Calculated properties

InP (F-43m) with Ti replacing 3.12% of the In atoms (6.1×10²⁰ cm⁻³), periodic array of neutral dopants, at the undoped r2SCAN+rVV10 lattice, site symmetry -42m, no spin-orbit coupling / TASK on r2SCAN geometries (remark: not checked against measurements; another form is close in energy, and other methods may prefer it) / Ti character at the bottom of the conduction band: 0.4 % / minority-spin CBM minus majority-spin CBM: 0.006 eV